{"formula": "InGaZnO4 (amorphous, quench rate = 270 K/ps)", "case": "O atom (bonded to 3 In and 1 Zn; 2.57 Å from the defect) at an O vacancy (charge +2; the missing O was bonded to 1 In, 1 Ga and 2 Zn; nearest metals Zn at 1.6 Å, In at 2.3 Å, Zn at 2.3 Å, Ga at 2.7 Å and In at 3.4 Å)", "xc": "LAK on r2SCAN geometries", "remark": "such values missed their lab check; a learned potential made the glass", "¹⁷O quadrupolar coupling constant C_Q [MHz]": 2.38}
{"formula": "decomposition of CH3CH* into CH2CH* and H* over the Mo/Si-terminated (110) facet of MoSi2 in its tetragonal phase", "xc": "r2SCAN+rVV10//rev-vdW-DF2", "remark": "the same calculation in rev-vdW-DF2 missed its lab check", "intrinsic activation energy of the surface step, from the adsorbed reactant [eV]": 0.66}
{"formula": "gas-phase reaction Al(CH3CH(CH3)O)(C2H5)2 → Al(CH3CH(CH3)O)(C2H5)(CH2) + CH3", "xc": "optB88-vdW//PBE0-D3(BJ)", "remark": "not checked against measurements", "ΔrH(298 K) [kJ mol⁻¹]": 332.5}
{"formula": "amorphous SiO2 with 4.1 OH/nm²", "case": "band of the O-H stretch of hydrogen-bonded OH bonded to Si (the higher in wavenumber of 2 such; 2 modes per cell) at the reacting site after the step O-H* + SiMe3Cl → O-SiMe3* + HCl, 1.5 nm² cell", "xc": "r2SCAN+rVV10", "remark": "such values missed their lab check in r2SCAN+rVV10; one small patch, and a learned potential made the glass; the product may have lower forms", "intensity-weighted centroid of the harmonic frequencies [cm^-1]": 3595, "ν̃_harm with H replaced by ²H [cm^-1]": 2619}
{"formula": "c-Si", "case": "Au(Si)–O(i), charge 0, spin 1/2, about Cs symmetry", "xc": "DD-PBE0 on HSE06 geometries", "summed spin population Σρ(Au) [electrons]": 0.16, "summed spin population Σρ(O) [electrons]": 0.00, "summed spin population Σρ(Si) [electrons]": 0.84}
{"formula": "a shorted capacitor of tetragonal (P4mm) PbTiO3 (001) between Pt(001) electrodes", "case": "16 cation planes thick, ending in TiO2 below and PbO above, fcc Pt strained to fit the film, abrupt single-domain model, polarized toward the top interface, planes counted from the interface that the polarization points away from", "xc": "r2SCAN+rVV10", "remark": "not checked against measurements", "out-of-plane polar offset Δz(cation–anion) at cation plane 1 [Å]": 0.30, "out-of-plane polar offset Δz(cation–anion) at cation plane 2 [Å]": 0.46, "out-of-plane polar offset Δz(cation–anion) at cation plane 3 [Å]": 0.35, "out-of-plane polar offset Δz(cation–anion) at cation plane 4 [Å]": 0.48, "out-of-plane polar offset Δz(cation–anion) at cation plane 5 [Å]": 0.34, "out-of-plane polar offset Δz(cation–anion) at cation plane 6 [Å]": 0.48}
{"formula": "monoclinic HfO2", "sg": "P21/c", "case": "Mg on Hf's site, net spin 2 μB at charge +2 and 1 μB at charge +1", "xc": "HISS", "remark": "the same atoms are lower as another defect; the host also self-traps holes; such values missed their lab check", "vertical photoionisation energy for hole release from charge state +2 [eV]": 2.12}
{"formula": "bare NiSi(010), in the setting Pnma, whose b is the shortest axis", "case": "C atom (in C2H5Ga; bonded to 3 H and C) of reacted GaEt3 (split into C2H5Ga (on Ni) and 2 × C2H5 (on Si)), coverage 0.89 per nm²", "xc": "PBEsol ΔSCF on r2SCAN+rVV10 geometries", "remark": "not checked against measurements; the thin slab distorts; the surface is metastable, as it has a lower form; other products may be lower", "C 1s core-electron binding energy shift (ΔCEBE) from C bonded to 3 H and C in an isolated GaEt3 molecule, with the adsorbate-free slab's work function added [eV]": -0.64}